Q: What does r2SCAN give for Ca5Mg (space group Cmmm)?
A: The resistivity times mean free path along worst axis is 19.3 ×10⁻¹⁶ Ω m².